Simulation summary

Calculations on gaseous CHF2Cl (name: chlorodifluoromethane) with ωB97M-V//ωB97X-D3(BJ) yield a vertical ionization energy of 12.48 eV.
With detailed balance with unit sticking on rev-vdW-DF2, we obtain for CH₂CHCCH bound to the (001) face of β-Mo₂N terminated by both molybdenum and nitrogen (remark: this method missed its lab check on binding energies; the program warned about an electronic state) a log₁₀ of the desorption rate coefficient in s⁻¹ at 200 °C of -19.6, a log₁₀ of the desorption rate coefficient in s⁻¹ at 300 °C of -12.8 and a log₁₀ of the desorption rate coefficient in s⁻¹ at 400 °C of -8.1.